h-BN (space group P63/mmc), Mg on B's site next to O on N's site, at the measured lattice, charge 0, atom: Mg with 3 N at 1.88 to 2.18 Å and 1 O at 1.92 Å, part of the defect | r2SCAN ΔSCF (remark: such values missed their lab check, which had only other elements; the frozen core may make Mg's shifts 10 to 20% too large) | Mg 2p core-level shift with respect to Mg_B in the -1 charge state 1.97 eV | initial-state contribution to the Mg 2p core-level shift relative to substitutional Mg on the B site in charge state -1 1.85 eV | final-state screening term in ΔE_B(Mg 2p) relative to Mg_B(q = -1) 0.12 eV